Computed values

triclinic ZnAs₂F₁₂ (P-1), 2D sheet, 2 layers | HSE06+D3 | computed energy gap: 6.9 eV
RbBiF6 (R-3), (11-20) surface, 3.9 Å film | HISS | computed energy gap: 6.6 eV
hexagonal HfRh₃Ge₂ (P6₃/mmc), (10-10)-oriented surface, 7.3 Å film | GGA-PBEsol | average DOS within approximately ±0.2 eV of the Fermi level: 0.609 states/eV per atom
tetragonal Rh₅CuAl₄ (P4/mmm), (110)-oriented surface, 6.3 Å film | r²SCAN | average nearest-neighbor distance: 2.517 Å | vertical distance between the film's topmost and bottommost nuclei: 4.259 Å | minimum nearest-neighbour distance: 2.458 Å
orthorhombic ZrSnS₃Se (Pmn2₁), 2D sheet, 2 layers | HISS+SOC | computed lowest direct bandgap: 1.838 eV
monoclinic Zr₆N₅O (C2/m), (010)-oriented surface, 14.5 Å film | TM | average DOS within approximately ±0.2 eV of the Fermi level: 0.488 states/eV per atom
monoclinic K₂PdCd₂Cl₈ (C2/m) | GGA-PBEsol (remark: doubtful) | me*: 2.55 m0
Nb2MoZn (P4/mmm) | GGA-PBEsol (remark: without LO-TO splitting) | maximum zone-center phonon frequency (no LO-TO splitting): 254 cm^-1
monoclinic GeSiC₃ (Cm) | GGA-PBEsol (remark: doubtful: it relaxed to a cell whose proportions differ from the given one's by over 8%) | average DOS within approximately ±0.4 eV of the Fermi level: 0.103 states/eV per atom
RbHg2InTe4 (I222) | HSE | mean atomic volume: 41 Å³ per atom
trigonal Co₂Ni₃Cu (P-3m1) | r²SCAN+rVV10 | magnetization M: 1.0 μ_B/atom
rhombohedral CdInSbTe (R3m) | r²SCAN | cell parameter a: 4.629 Å | c-axis lattice parameter: 22.80 Å
trigonal PdTe₂ (P-3m1), Ir_Pd defect, 25% Ir | LDA | average DOS within approximately ±0.4 eV of the Fermi level: 0.443 states/eV per atom
rhombohedral AgInSn (R3m) | GGA-PBEsol | mean atomic volume: 23 Å³ per atom
monoclinic InGa₄Al (C2/m), (100)-oriented surface, 6.8 Å film | GGA-PBEsol | E_vac − EF: 4.2 eV
monoclinic BaRhPdBi₂ (P2₁/m) | r²SCAN | average DOS within approximately ±0.2 eV of the Fermi level: 0.578 states/eV per atom
β-HgS (F-43m), Pt_Hg defect, 1 in 16 | r²SCAN+rVV10 | cell spin magnetic moment: 2.074 μ_B | largest local spin magnetic moment μ_spin: 0.788 μ_B
tetragonal HfZrTi₂N₄ (P4mm) | HSE | computed energy gap: 0.0 eV
tetragonal MgSO₄ (I4₁/amd), (100)-oriented surface, 9.9 Å film | HSE | E_vac − E_VBM: 9.1 eV
trigonal Ir₅Rh₂Co₇ (P3m1), Pt_Co defect (site 6 of 7), 14.3% Pt | TPSS (remark: doubtful) | cell spin magnetic moment: 12.66 μ_B
CuGeO₃, V_Cu⁰ defect in a sheet, 30-atom cell | GGA-PBEsol (remark: not the ground state) | cell spin magnetic moment: 3 μ_B | largest local spin magnetic moment μ_spin: 0.525 μ_B
rhombohedral Ga₂Al₂NP₃ (R3m), V_P⁰ defect (next to 3 Al and 1 Ga), 32-atom cell, from the pure elements | r²SCAN+D3(BJ) | energy of formation: 3.8 eV
hexagonal TaCu₂ (P6/mmm), (11-20)-oriented surface, 10.5 Å film | HSE | E_vac − EF: 5.0 eV
orthorhombic InRuGa (Cmcm) | GGA-PBEsol | cell parameter a: 4.569 Å | lattice parameter b: 9.054 Å | c-axis lattice parameter: 4.689 Å | density: 9.781 g/cc | average nearest-neighbor distance: 2.661 Å | average distance d_avg from Ru to the 14 nearest atoms: 2.930 Å
L12 PdCu₃ (Pm-3m), Mg_Pd defect, 1 in 8 | GGA-PBEsol (remark: doubtful) | average DOS within approximately ±0.4 eV of the Fermi level: 0.314 states/eV per atom
tetragonal RbLiZnO₂ (I-4m2), (100)-oriented surface, 3.5 Å film | r²SCAN+D3(BJ) | surface formation energy: 0.7 J/m^2
cubic MgFeIr₂ (Fm-3m), (110)-oriented surface, 6.4 Å film | GGA-PBEsol | average nearest-neighbor distance: 2.537 Å | vertical distance between the film's topmost and bottommost nuclei: 5.173 Å | minimum nearest-neighbour distance: 2.450 Å
tetragonal CdHg₂Te₃ (I-4m2), (100)-oriented surface, 4.6 Å film | HSE | electron affinity (EA): 3.5 eV
Ca4Cd3HgGe4 (I-42m) | LDA (remark: doubtful: it includes the strain energy of another functional's geometry) | alloy formation enthalpy from the P4/nmm parent compounds CaHgGe and CaCdGe: -3.100 meV atom⁻¹
tetragonal MgLa₃In₁₂ (P4/mmm), Sr_La defect (site 1 of 2), 1 in 6 | HSE | average DOS within approximately ±0.4 eV of the Fermi level: 0.366 states/eV per atom
cubic Cr₂GaSe₄ (Fd-3m), Se_Ga⁰ defect, 28-atom cell, from the pure elements | GGA-PBEsol | energy of formation: 1.5 eV
monoclinic Co₂Cu₅ (C2/m) | GGA-PBEsol | bulk modulus K: 184 GPa